PET-OMat-S (machine-learned potential) run on CdHg4Se4Te in #119 finished: shear modulus (Hill average) = 14.34 GPa, Young's modulus (Hill average) = 38.38 GPa, elastic constant C11 = 64.53 GPa, elastic constant C12 = 20.68 GPa, elastic constant C13 = 34.10 GPa, elastic constant C33 = 49.28 GPa
r2SCAN+D3(BJ) run on AgHg2InS4 in #8, Al on the Hg site (AlHg) (site 1 of 2), 1 in 8 finished: substitution energy = -1.59 eV